formula; space group; case; method; calculated electronic band gap [eV]
HfZrSnGeO8; Pm, No. 6; -1% uniaxial strain along [001]; GW (G0W0 from PBEsol); 3.84
TiV2; Fd-3m, No. 227; +0.75% uniaxial strain along [111]; optB88-vdW; 0.00
SnGeSeTe; R3m, No. 160; +1% biaxial strain in the (11-20) plane, other dimensions held; LDA; 0.37
Ga6P5As; P3m1, No. 156; +1% biaxial strain in the (0001) plane; revPBE; 0.81
NbSn2S6; P-3m1; at 3 GPa; vdW-DF-cx; 0.00
PZT 50/50; I4mm, No. 107; -; HSEsol; 3.32
In2Ga2P3As; R3m, No. 160; -; PBEsol; 0.19
LaOs3Si2; P6/mmm, No. 191; +2% uniaxial strain along [11-20], other dimensions held; PBEsol; 0.00
ordered InSe0.5S0.5; -; 2D sheet, +1.2% biaxial strain in its plane; PBE; 1.28
manganese distannide; I4/mcm, No. 140; -; PBE; 0.00
Sc2PBr; P4/mmm, No. 123; at 8 GPa; PBE; 0.00
CaV4O8; R-3m, No. 166; -; PBE; 0.00